First-principles data

Compound	Functional	Density of states within about 0.2 eV of the Fermi level [states/eV per atom]
tr6-CaSi₂	LAK	0.128